Calculated properties

r²SCAN+rVV10 run on trigonal TlCdAsCl6 (space group P312, trigonal) finished: ab-plane hole mass = 1.6 m_e, m_h* along c = 1.2 m_e
r²SCAN+rVV10 run on trigonal Cs2AgNdI6 (space group P-3m1, trigonal) finished: ab-plane hole mass = 1.3 m_e, m_h* along c = 4.0 m_e
r²SCAN+rVV10 run on monoclinic C10H6N4O4 (space group P21/c, monoclinic) finished: hole eff. mass (b direction) = 2.2 m_e, hole effective mass along the a axis = 10 m_e
r²SCAN+rVV10 run on orthorhombic LiAgUTe3 (space group Cmcm, orthorhombic) finished: m_h* along c = 0.93 m_e, hole effective mass along the a axis = 6.8 m_e, hole eff. mass (b direction) = 20 m_e